A substitutional germanium impurity at the gallium site neighboring fluorine in an interstitial position (Ge_Ga–Fᵢ) in α-GaN (charge 0, Cs symmetry, local vibrational mode: the 3rd highest of 8 found about its light atoms, mostly of atoms other than the defect's F) was studied in HSE06 at r2SCAN's lattice (remark: further local modes may be missing), where its harmonic wavenumber equals 790 cm-1.
The band of the antisymmetric deformation of CH3 bonded to Al (4 modes per cell) at the reacting site before the step O-H* + O-AlMe2* → (O)2AlMe* + CH4 (earlier: AlMe3 monomer binds at O-H and loses Me as CH4) on OH-terminated amorphous InGaZnO₄ (6.9 OH nm⁻²) (1.2 nm² surface cell) was studied in r2SCAN+rVV10 (remark: such values missed their lab check in r2SCAN+rVV10; one small patch, and a learned potential made the glass; noisy force constants), where its harmonic wavenumber (intensity-weighted mean) equals 1453 cm-1 and its harmonic wavenumber with D in place of H equals 1050 cm-1.
Within RPBE at r2SCAN's lattice, a substitutional oxygen impurity at the nitrogen site neighboring a substitutional silicon impurity at the aluminum site (O_N–Si_Al) in wurtzite AlN (charge 0, Cs symmetry, local vibrational mode: the 2nd highest of 2, mostly of atoms other than the defect's O and Si, in a phonon gap) (remark: its lab check passed, but had no case like this) is found to have a harmonic wavenumber of 590 cm-1.
Within HSE06 at r2SCAN's lattice, a substitutional carbon impurity at the oxygen site (C_O) in ferroelectric orthorhombic HfO₂ (charge +2, at a 4-fold site of O, C1 symmetry, local vibrational mode: the highest of 2, mainly a stretch of O-C) (remark: its lab check passed, but had no case like this) is found to have a harmonic wavenumber of 913 cm-1.
Within GGA-PBEsol, the band of the Hf-O stretch of O bonded to C and Hf (mixed with the bend of OH bonded to Hf and Si; one mode per cell) at the reacting site after the step O-HfCl3* + MeOH → O-HfCl2(OMe)* + HCl (earlier: HfCl4 binds at O-H and loses Cl as HCl) on α-cristobalite SiO₂(101) surface with 4.9 single silanol groups per nm² (1.6 nm² surface cell) (remark: such values missed their lab check in r2SCAN+rVV10; the product may have lower forms; less sure, as it couples to atoms that were held) is found to have a harmonic wavenumber of 491 cm-1.
The band of the symmetric N-H stretch of weakly hydrogen-bonded NH2 bonded to Hf and Si (one mode per cell) at the reacting site before the step N-HfCl2(NH2)* + NH3 → N-HfCl(NH2)2* + HCl (earlier: HfCl4 binds at N-H and loses Cl as HCl, then NH3 replaces the grafted group's Cl with NH2, releasing HCl) on β-Si3N4(0001) with 6.0 NH2 and 6.0 NH per nm² (1.5 nm² cell) was studied in rev-vdW-DF2 (remark: such values missed their lab check in r2SCAN+rVV10), where its harmonic wavenumber equals 3380 cm-1.
A substitutional aluminum impurity at the yttrium site neighboring a substitutional germanium impurity at the yttrium site (Al_Y–Ge_Y) in cubic Y₂O₃ (charge +1, C1 symmetry, local vibrational mode: the only one found about its light atoms, mostly of atoms other than the defect's Al) was studied in RPBE at r2SCAN's lattice (remark: its lab check passed, but had no case like this; may lie within the host's longitudinal optical band), where its harmonic wavenumber equals 614 cm-1.
A loss peak (mostly the Si-H stretch of SiH bonded to three Si) in the infrared difference spectrum (after less before, reacting groups only, field normal to the surface, 20 cm-1 line width) of the step Si-H* + Hf(MeCp)2Me(OMe) → Si-Hf(MeCp)2(OMe)* + CH4 on H-terminated Si(100)-(2×1) (one H per dimer atom) (1.2 nm² surface cell) was studied in r2SCAN+rVV10 (remark: the product may have lower forms), where its harmonic wavenumber equals 2161 cm-1.
Within r2SCAN+rVV10, a gain peak (mostly the symmetric C-H stretch of CH3 bonded to Ga) in the infrared difference spectrum (after less before, reacting groups only, field normal to the surface, 20 cm-1 line width) of the step GaMe3 → GaMe2* + Me* on bare molybdenum (110) substrate (1.1 nm² surface cell) (remark: such values missed their lab check in r2SCAN+rVV10; the product may have lower forms) is found to have a harmonic wavenumber of 3012 cm-1.
Within rev-vdW-DF2, the band of the O-H stretch of hydrogen-bonded OH bonded to two Al (the higher in wavenumber of 2 such; one mode per cell) at the reacting site before the step O-SiMe3* + AlMe3 → O-AlMe2* + SiMe4 (earlier: SiMe3(NMe2) binds at O-H and loses NMe2 as HNMe2) on hydroxylated α-Al₂O₃(0001) surface with 15.3 bridging OH groups per nm² (1.4 nm² surface cell) (remark: such values missed their lab check in r2SCAN+rVV10) is found to have a harmonic wavenumber of 3725 cm-1.
The band of the antisymmetric C-H stretch of CH3 bonded to O (2 modes per cell) at the reacting site before the step OMe* → H2C=O* + H* (earlier: OMe is adsorbed alone) on bare ruthenium (0001) substrate (1.0 nm² surface cell) was studied in GGA-PBEsol (remark: such values missed their lab check in r2SCAN+rVV10), where its harmonic wavenumber (intensity-weighted mean) equals 3028 cm-1.
The band of the In-O stretch of O bonded to In and Mo (one mode per cell) at the reacting site after the step MoO2Cl2 → MoO2Cl* + Cl* on bare InP(110) (1.5 nm² cell) was studied in rev-vdW-DF2 (remark: the product may have lower forms), where its harmonic wavenumber equals 313 cm-1.
B on Ge's site in α-quartz GeO2 (P3121) (charge -1, C2 symmetry, local vibrational mode: the highest of 4, in a phonon gap) was studied in r²SCAN (remark: its lab check passed, but had no case like this), where its harmonic wavenumber equals 799 cm-1 and its harmonic wavenumber (¹⁰B in place of ¹¹B at the defect's B) equals 815 cm-1.
The band of the Mo-O stretch of O bonded to two Co and Mo (one mode per cell) at the reacting site after the step MoO2Cl2 → MoOCl2* + O* on bare cobalt (0001) substrate (0.8 nm² surface cell) was studied in r2SCAN+rVV10 (remark: such values missed their lab check in r2SCAN+rVV10; the product may have lower forms), where its harmonic wavenumber equals 715 cm-1.
Within rev-vdW-DF2, the band of the symmetric C-H stretch of CH3 bonded to N (2 modes per cell) at the reacting site after the step SiMe3(NMe2) → SiMe3* + NMe2* on bare copper (110) substrate (1.1 nm² surface cell) (remark: such values missed their lab check in r2SCAN+rVV10; the product may have lower forms) is found to have a harmonic wavenumber (intensity-weighted mean) of 2865 cm-1.
Within GGA-PBEsol, the band of the Si-H stretch of SiH2 bonded to C and Ge (2 modes per cell) at the reacting site after the step SiH3CH3(g) → SiH2CH3* + H* (at the two atoms of one dimer (bare Ge and bare Ge)) on clean Ge(001)-(2×1) surface (2.6 nm² surface cell) (remark: the product may have lower forms) is found to have a harmonic wavenumber (intensity-weighted mean) of 2124 cm-1.
Within r²SCAN, a substitutional silicon impurity at the gallium site neighboring a gallium vacancy (Si_Ga–V_Ga) in zinc blende GaP (F4̄3m, cubic) (charge 0, Cs symmetry, local vibrational mode: the 3rd highest of 4) (remark: the ground state's spin is unsure; a nearby empty level may soften the modes too much) is found to have a harmonic wavenumber of 437 cm-1, a harmonic wavenumber (64-site cell, one k-point) of 439 cm-1 and a harmonic wavenumber (³⁰Si in place of ²⁸Si at the defect's Si) of 430 cm-1.
Within rev-vdW-DF2, the band of the symmetric Ir-O stretch of O bonded to two Ir and Ru (one mode per cell) at the reacting site after the step RuCp2 → Ru(C5H5)* + C5H5* on Ir(111) covered by a quarter monolayer of fcc-hollow O in a (2×2) structure (1.0 nm² surface cell) (remark: such values missed their lab check in r2SCAN+rVV10; the product may have lower forms) is found to have a harmonic wavenumber of 428 cm-1.
Within PBEsol at r2SCAN's lattice, a substitutional vanadium impurity at the silicon site neighboring interstitial carbon in 4H-SiC (4H polytype, charge +3, Cs symmetry, local vibrational mode: the highest of 4, an asymmetric C-C-C stretch) is found to have a harmonic wavenumber of 1394 cm-1.
Within GGA-PBEsol, the band of the O-H stretch of hydrogen-bonded OH bonded to two La (one mode per cell) at the reacting site before the step O-H* + HfCl4 → O-HfCl3* + HCl on hydroxylated h-La₂O₃(0001) (10.0 OH nm⁻²) (1.2 nm² surface cell) (remark: such values missed their lab check in r2SCAN+rVV10; one of several forms of this termination) is found to have a harmonic wavenumber of 3478 cm-1.